Compound, Space group, System, Method, Remark, Result
zinc-blende SiGe, F-43m, "Fe on Si's site, an ordered alloy, charge -2, spin 2, about Td symmetry, nucleus: Ge with 4 Si at 2.40 Å, 9.09 Å from the atom with the most spin, mean of 12 alike", DFT-HSE06, the isotropic part lacks core polarization, ⁷³Ge A-tensor principal component with the smallest absolute value 1.18 MHz; intermediate-magnitude principal value of the ⁷³Ge hyperfine tensor 1.23 MHz; principal component of A(⁷³Ge) with the largest absolute value 1.23 MHz
decomposition of adsorbed Ti(C₆H₆)₂(NH₃) to adsorbed Ti(C₆H₆)₂ and adsorbed NH₃ on N/Ti-terminated TiN(100), -, -, r²SCAN+rVV10//rev-vdW-DF2, the same calculation in rev-vdW-DF2 missed its lab check, transition-state energy relative to the adsorbed reactant 0.17 eV
"hydroxylated monoclinic ZrO2(-111), with 4.5 bridging OH per nm²", -, "surface Zr atom (bonded to 6 O, and to O of the adsorbate; 1.6 Å below the adsorbate-free surface's top heavy atom) beside intact adsorbed N2O, coverage 0.75 per nm²", r²SCAN on r²SCAN+rVV10 geometries, -, "atoms-in-molecules (AIM) charge on Zr in the ground state 2.63 e; final-state Bader charge of Zr, including the core-hole charge 2.69 e"
amorphous HfO₂/monolayer MoS₂ stack, -, "O vacancy (charge 0; 5.1 Å into the amorphous HfO2 from the interface; nearest its centre are Hf at 2.0 Å, Hf at 2.1 Å and Hf at 2.2 Å) in a stack", PBEsol on HSE06+D3(BJ) geometries, atoms' shifts narrowly missed their lab check; one small model of the interface, initial-state shift in the 1s binding energy of one oxygen atom caused by the defect centered 3.4 Å away 0.02 eV; initial-state shift in the 1s binding energy of one oxygen atom caused by the defect centered 3.6 Å away -0.02 eV; initial-state shift in the 1s binding energy of one oxygen atom caused by the defect centered 3.7 Å away -0.01 eV; initial-state shift in the 4f binding energy of one hafnium atom caused by the defect centered 3.7 Å away 0.03 eV
reaction CO* → C* + O* on Al-terminated D023-ZrAl3(110), -, -, RPBE//rev-vdW-DF2, no saddle was found on the path, "activation energy along the proposed path, from the adsorbed reactant 0.67 eV; maximum energy along the proposed reaction path, relative to the gas-phase reactant 0.02 eV"
quartz-type GeO₂, -, "Hfᵢ center, in the lowest form on its migration path", DFT-HSE06, a rival form or path lies close; not checked against measurements, "relaxation volume for q = +4, EF at the VBM -19.0 Å3; relaxation volume of the defect with charge +4, electron chemical potential at the CBM 16.9 Å3"
uncovered (110) face of tantalum, -, "C atom (in C6H14NSi; bonded to H, N and 2 C; one of 2 alike) of reacted SiH3(NiPr2) (split into C6H14NSi (on Ta) and 3 × H (on Ta)), coverage 0.81 per nm²", r²SCAN ΔSCF on r²SCAN+rVV10 geometries, "not checked against measurements; other products may be lower; a charge-transfer final state, so the main line may lie higher", "core-level C 1s binding-energy shift (relative to C bonded to H, N and 2 C in gaseous SiH3(NiPr2), after adding the adsorbate-free surface's work function) -1.17 eV; final-state (screening) part of the C 1s shift (relative to C bonded to H, N and 2 C in gaseous SiH3(NiPr2), after adding the adsorbate-free surface's work function) -1.86 eV"
"hydroxylated α-Al2O3(0001), with 5.1 terminal OH and 5.1 bridging OH per nm²", -, "Si atom (in C3H9Si; bonded to 3 C, and to O of the surface) of the adsorbed product of the step O-H* + SiMe3(NMe2) → O-SiMe3* + HNMe2, coverage 0.73 per nm²", PBEsol ΔSCF on r²SCAN+rVV10 geometries, not checked against measurements; the product may have lower forms, "chemical shift of the silicon 2p3/2 binding energy relative to Si with one N and 3 C neighbours in N,N-dimethyltrimethylsilylamine vapour -0.21 eV"
solid Sn(C12H28NP2SeTe)2 (C12H28NP2SeTe has SMILES CC(C)P(=[Se])(N=P([Te-])(C(C)C)C(C)C)C(C)C), -, "molecular crystal, space group P21/c, 4 formula units per primitive cell", rev-vdW-DF2, -, Sn-Se bond length (avg.) 3.007 Å; Sn-Te bond length (avg.) 2.935 Å; minimum intermolecular C–H distance 2.71 Å; shortest H···H contact between neighboring molecules 2.18 Å; shortest C···C contact between neighboring molecules 3.38 Å; minimum intermolecular Sn–C distance 3.98 Å
O interstitial near the amorphous HfO₂/amorphous InGaZn₄O₇ interface, -, "0.5 Å into the amorphous InGaZn4O7 from interface 1, bonded to 2 O at charge +2, bonded to 2 Hf + 1 Zn at charge -2", DFT-r2SCAN, one site in one model; one charge is only metastable; the glass itself may hold the carrier; the defect moves or rebonds away from this site; its depth differs with its charge; the same calculation in HSE06 missed its lab check, (+1/0) charge transition level above the a-InGaZn₄O₇ VBM -0.31 eV
reaction Al(N(CH3)2)I2* → AlI2* + N(CH3)2* on Al/Cu-terminated η2-CuAl(001) (axes b < c < a), -, -, rev-vdW-DF2, this method missed its lab check; the saddle has no imaginary mode on a rigid slab, transition-state energy relative to the adsorbed reactant 0.94 eV; transition-state energy relative to the gas-phase reactant -1.87 eV
a shorted capacitor of wurtzite Al0.67Sc0.33N (0001) between Ru(0001) electrodes, -, "8 cation planes thick, ordered alloy with zigzag chains of the rarer cation, hcp Ru strained to fit the film, abrupt single-domain model, with 1/3 N added for each outermost cation at its top interface", LDA on r²SCAN+rVV10 geometries, "not checked against measurements; such voltages were far off in lab checks, mostly with the wrong sign", built-in potential at zero displacement field (top minus bottom electron barrier) 0.36 V
a-SiO₂ terminated by OH at an areal density of 4.1 nm⁻², -, "gain peak (mostly the Si-C stretch of C bonded to two C and Si) in the infrared difference spectrum (after less before, reacting groups only, field normal to the surface, 20 cm-1 line width) of the step O-H* + SiPh(OMe)3 → O-SiPh(OMe)2* + MeOH, 1.5 nm² cell", r²SCAN+rVV10, "such values missed their lab check in r2SCAN+rVV10; one small patch, and a learned potential made the glass; the product may have lower forms", band position (harmonic approximation) 1149 1/cm
Ta₂N, P-31m, "diffusion of interstitial Ar, in the fastest direction, within the (001) plane", RPBE + harmonic transition-state theory on rescaled r²SCAN geometries and vibrations, "not checked against measurements; the lowest interstitial has a host atom off its site, which may take a high barrier to reach; in the undisturbed crystal it would dissolve less, bind to vacancies more strongly and perhaps move faster; the small cell strains the saddle, raising its energy; most of the impurity would be trapped at vacancies, so a measured diffusivity would be lower", "log10 diffusivity (m²/s, T = 100 °C) -18.6; log10 diffusivity (m²/s, T = 400 °C) -13.5; log10 diffusivity (m²/s, T = 800 °C) -11.1; diffusion Ea (local Arrhenius slope, 400 °C) 0.85 eV; log10 of the diffusion pre-exponential factor D0 (m²/s) at 400 °C -7.2"
wurtzite GaN, P6₃mc, "Ru_{Ga} center, charge 0, spin 1/2, about Cs symmetry, nucleus: Ga with 4 N at 1.91 to 1.95 Å, 3.25 Å from the atom with the most spin, mean of 2 alike", DFT-HSE06, the isotropic part lacks core polarization, gallium-69 contact hyperfine constant 22.1 MHz; ⁶⁹Ga anisotropic hyperfine parameter b (A∥ = a + 2b) 2.90 MHz
amorphous phase of In-Ga-Zn-O with 5:1:3 cation stoichiometry, -, "Zn atom (bonded to 4 O; 2.37 Å from the defect) at interstitial H (charge -1; as a hydroxyl; nearest metals Zn at 2.4 Å, Zn at 2.5 Å, In at 2.7 Å, In at 3.0 Å and Zn at 3.1 Å)", LAK on r²SCAN geometries, "such values missed their lab check; a learned potential made the glass; it may ionize in a larger cell; metals trap two of the electrons, and in HSE06 such forms are almost never as stable as charge +1; the sign means little, as η is near 1", C_Q (e²qQ/h) of ⁶⁷Zn -21.1 MHz